4H-SiC by HSE06 => computed lowest direct band-gap energy E_dir 4.423 eV [experiment: SiC (3C, F-43m): smallest direct gap 6.0 eV (298 K)]
Ge₃SO₆ [Cmcm] by r2SCAN+rVV10 => computed lowest direct band-gap energy E_dir 3.111 eV
Al2PAs [Cm], +1.6% biaxial strain in the (001) plane, other dimensions held by PBE => computed lowest direct band-gap energy E_dir 1.814 eV
BaPbZr₂O₆ [P4mm] by r2SCAN0 => computed lowest direct band-gap energy E_dir 5.851 eV
CdZn₅O₆ [Cm], (100) plane strained biaxially by +0.8% by PBE => computed lowest direct band-gap energy E_dir 0.437 eV
WMo₃S₈ [Pmm2], under biaxial strain of +2.4% in the (001) plane, other dimensions fixed by HSE06@PBE => computed lowest direct band-gap energy E_dir 2.056 eV
H₂TaNbO₆ [R-3] by HSE06@PBE => computed lowest direct band-gap energy E_dir 4.478 eV
GaAlN2 [Pmn21] by PBE => computed lowest direct band-gap energy E_dir 2.740 eV